1. rutile MoO2 (P42/mnm), (100) surface, 11.7 Å film: DFT-PBE electron work function 4.69 eV; vs measured: MoO2 (P21/c): work function 5.9 eV (photoemission spectroscopy)
2. NiIn₂ (101) (#140), 10.3 Å film: DFT-PBE electron work function 4.20 eV
3. Ni₃Ga, thin (111)-oriented layer, about 8 Å thick, with Al for the outermost Ga: RPBE electron work function 4.46 eV
4. NbW3TeS3Se4, sheet: DFT (r2SCAN) (remark: doubtful) electron work function 5.66 eV